MnCoNi₂ in F4̄3m, no. 216 was studied in PBE, where its formation enthalpy equals 0.07 eV per atom.
As measured, NbN (phase not stated) has a formation enthalpy of -59 kcal/mol (298 K). niobium nitride (NbN) in Fm3̄m, no. 225 was studied in LAK (remark: doubtful: it includes the strain energy of another functional's geometry), where its formation enthalpy equals -1.01 eV per atom.